We ran GGA-PBEsol on Pb₆S₈Se₃Sn₆Te (space group #8) and found that its mixing enthalpy with respect to P3m1 Pb₃Sn₃S₄Se₂ and P3m1 Pb₃Sn₃S₄Te₂ is 3.464 meV per atom.